First-principles data

zircon-type samarium chromate(V) by r²SCAN → density 5.32 g/cm³, energy above competing phases -18 meV/atom, states at Fermi level 0.22 per eV per atom
Nb3Mo5 in Im-3m by r²SCAN → density 9.60 g/cm³, energy above competing phases 10 meV/atom, cohesive energy 6.02 eV/atom, states at Fermi level 0.49 per eV per atom